Task: estimate the GGA-PBEsol result for the v_Ga^{×} defect (site 2 of 3) in InGa3Al2Sb6 (P3m1) (36-site supercell, all Δμ = 0 relative to the elemental phases) (remark: doubtful).
Answer: ΔEf 1.98 eV

Task: estimate the GGA-PBEsol result for the O_i^{×} defect in TaW3Si8 (P4/mmm) (24-site supercell, all Δμ = 0 relative to the elemental phases).
Answer: ΔEf 0.52 eV

Q: What does r²SCAN+rVV10 give for the v_S^{×} defect (next to 1 Pt and 2 Sn) in SnPtS2Se2 (Pm) (24-site supercell, all Δμ = 0 relative to the elemental phases)?
A: The ΔEf is 2.09 eV.

Q: What does GGA-PBE give for the v_Ga^{×} defect (site 4 of 4) in Ga4AlPAs4 (Cm) (30-site supercell, all Δμ = 0 relative to the elemental phases) (remark: doubtful: it includes the strain energy of another functional's geometry)?
A: The ΔEf is 3.48 eV.

Q: What does r²SCAN give for the Ca_Hg^{×} defect in CaHg (Cmmm) (+1% biaxial (110) strain, 32-atom supercell, Hg-rich conditions) (remark: doubtful)?
A: The ΔEf is 2.71 eV.

Q: What does GGA-PBE give for the v_O^{×} defect (site 4 of 6) in Mg2CdZn3O6 (P3m1) (36-site supercell, all Δμ = 0 relative to the elemental phases)?
A: The ΔEf is 3.78 eV.

Q: What does r²SCAN give for a neutral Co vacancy in CoTiF6 (Fm-3m) (32-atom cell, from the pure elements) (remark: not the ground state; doubtful)?
A: The ΔEf is 3.79 eV.

Task: estimate the rVV10 result for the v_Te^{×} defect (next to 6 Bi) in Pb2Bi2Te5 (P-3m1) (36-site supercell, all Δμ = 0 relative to the elemental phases) (remark: doubtful).
Answer: ΔEf 1.85 eV

Q: What does MACE-MPA-0 (machine-learned potential) give for a neutral Si-on-Au antisite in CoAuSi4 (C2/m) (under -0.8% of biaxial strain in the (10-10) plane (on the ordered crystal's own axes), 24-atom cell, from the pure elements)?
A: The ΔEf is 0.50 eV.

Task: estimate the GGA-PBEsol result for the O_i^{×} defect in SnSi3O8 (Cmmm) (24-site supercell, all Δμ = 0 relative to the elemental phases).
Answer: ΔEf 2.62 eV

Q: What does PET-MAD-S 1.6 (machine-learned potential) give for the Zr_Nb^{×} defect in Zr2NbMoN4 (Pmm2) (32-site supercell, all Δμ = 0 relative to the elemental phases)?
A: The ΔEf is -1.53 eV.

Task: estimate the TPSS result for the v_Sn^{×} defect in GeSiCSn (R3m) (28-site supercell, all Δμ = 0 relative to the elemental phases) (remark: doubtful: it includes the strain energy of another functional's geometry).
Answer: ΔEf 3.48 eV

Q: What does r²SCAN give for the H_i^{×} defect in Ga5N2P2As (R3m) (40-site supercell, all Δμ = 0 relative to the elemental phases)?
A: The ΔEf is 0.10 eV.

Task: estimate the PW91 result for the v_Ta^{×} defect in Ta2NbRu3 (P4/mmm) (24-site supercell, all Δμ = 0 relative to the elemental phases) (remark: doubtful: it includes the strain energy of another functional's geometry).
Answer: ΔEf 1.29 eV

Task: estimate the PET-OMAD-S (machine-learned potential) result for the v_Mo^{×} defect in TiMo2Si6 (C222) (36-site supercell, all Δμ = 0 relative to the elemental phases).
Answer: ΔEf 3.40 eV

Task: estimate the PET-OMat-S (machine-learned potential) result for the N_i^{×} defect in Sc2In2AlN5 (R3m) (40-site supercell, all Δμ = 0 relative to the elemental phases).
Answer: ΔEf 3.07 eV

Q: What does LDA give for the v_Se^{×} defect (site 1 of 3) in Bi4Se3Te3 (Cm) (30-site supercell, all Δμ = 0 relative to the elemental phases) (remark: doubtful: it includes the strain energy of another functional's geometry)?
A: The ΔEf is 2.23 eV.

Q: What does SCAN give for a neutral O interstitial in RuC2 (Pmmn) (24-atom cell, Ru-rich) (remark: doubtful: it includes the strain energy of another functional's geometry)?
A: The ΔEf is -1.00 eV.

Task: estimate the PET-OMAD-S (machine-learned potential) result for the Bi_Te^{×} defect (next to 2 Bi and 1 Sb) in a sheet of BiSbTe3 (20-site supercell, all Δμ = 0 relative to the elemental phases).
Answer: ΔEf 0.73 eV

Q: What does r²SCAN+D3(BJ)-ATM give for the v_Mg^{×} defect in Sr2MgWO6 (I4/m) (40-site supercell, all Δμ = 0 relative to the elemental phases)?
A: The ΔEf is 10.21 eV.

Task: estimate the r²SCAN result for the Ti_Zr^{×} defect in ZrTiNbN3 (Imm2) (30-site supercell, all Δμ = 0 relative to the elemental phases).
Answer: ΔEf -0.05 eV

Q: What does PET-OMat-S (machine-learned potential) give for the v_Sn^{×} defect in SnSi2Ge3 (P3m1) (24-site supercell, all Δμ = 0 relative to the elemental phases)?
A: The ΔEf is 1.58 eV.

Q: What does GGA-PBEsol give for a neutral Ti-on-Hf antisite in HfTiN (Cmmm) (24-atom cell, from the pure elements)?
A: The ΔEf is 0.04 eV.

Task: estimate the r²SCAN+rVV10 result for the v_O^{×} defect (site 2 of 4) in CsInMoWO8 (P3m1) (36-site supercell, all Δμ = 0 relative to the elemental phases) (remark: doubtful: it includes the strain energy of another functional's geometry).
Answer: ΔEf 4.72 eV